First-principles data

## O occupying an interstitial site at the coincidence-site-lattice (CSL) interface of tetragonal MoSi<sub>2</sub>(110) and WC-structured TaN(0001) with Ta termination, areal solute density 1/0.71 nm⁻², commensurate 4:9 surface cells, θ = 0.1°, ε(TaN) = 2.8%, 2.5%
DFT (r2SCAN) results
remark: not checked against measurements; an idealized interface, with no sites tried inside the TaN
segregation energy from an interstitial site in bulk MoSi2 (negative if bound) (most stable site): -4.41 eV

## F_i at the (211) twin in C11b MoSi<sub>2</sub>, solute concentration at the boundary of 1 atom/0.85 nm²
RPBE results
remark: not checked against measurements
segregation energy from an interstitial site in bulk MoSi2 (negative if bound) (most stable site): -2.98 eV

## interstitial B at the coincidence interface of tetragonal MoSi2(110) with β-Si3N4(0001), areal solute density 1/0.53 nm⁻², commensurate 3:1 surface cells, θ = 29.9°, ε(Si<sub>3</sub>N<sub>4</sub>) = 3.1%, 2.8%
RPBE results
remark: not checked against measurements; an idealized interface, with no sites tried inside the Si3N4
segregation energy from an interstitial site in bulk MoSi2 (negative if bound) (most stable site): -3.19 eV